[Bi(C2H7NO)(OH)(H2O)3]2+ cation in aqueous media, pentagonal pyramidal, singlet, ligand bound by 1 alcohol OH and 1 amine N, protonated at coordinated alcohol O; ligand, in any protonation state: ethanolamine by B3LYP-D4/C-PCM with 12 explicit outer waters => dav(Bi–N_amine) 2.454 Å, mean Bi–OH(alcohol) bond length 2.478 Å, mean Bi–OH bond distance 2.135 Å, Bi–water bond distance (avg.) 2.596 Å, count of donated hydrogen bonds to outer-sphere water 8, total number of HBs accepted from the outer solvating waters 5